Simulation summary

Calculations on a C atom (in C6H19HfInN3O2; bonded to 3 H and N; 4.9 Å above the adsorbate-free surface's top heavy atom; one of 5 alike) of the adsorbed product of the step In-O-H* + Hf(NMe2)4 → In-O-Hf(NMe2)3* + HNMe2 (earlier: InMe3 binds at O-H and loses Me as CH4, then H2O replaces the grafted group's Me with OH, releasing CH4 (twice)) on α-cristobalite SiO2(101) with 4.9 Q³ silanols/nm² (adsorbate coverage of 0.61 per nm²) with HSE06 ΔSCF on r2SCAN+rVV10 geometries (remark: not checked against measurements; the product may have lower forms) yield a C 1s CLS referenced to C bonded to 3 H and N in free Hf(NMe2)4, average of 8 like atoms of 0.92 eV.

With HSE06 ΔSCF on r2SCAN+rVV10 geometries, we obtain for a C atom (in CH3; bonded to 3 H, and to Al of the surface) of reacted SiMe3(NMe2) (split into C4H12NSi (on Al and O) and CH3 (on Al)) on clean amorphous Al2O3 surface (adsorbate coverage of 0.90 per nm²) (remark: not checked against measurements; one small patch, and a learned potential made the glass; other products may be lower) a C 1s binding energy shift vs. C bound to 3 H and Si in gas-phase DMATMS of -0.65 eV.